Computed values

RPBE at r2SCAN's lattice gives the C-K pair (C_Si–Kᵢ) in alpha-quartz silicon dioxide [P3₂21] (charge 0, C1 symmetry, local vibrational mode: the 3rd highest of 3, in a phonon gap) (remark: its lab check passed, but had no case like this; may lie within the host's longitudinal optical band) a harmonic wavenumber of 862 cm-1.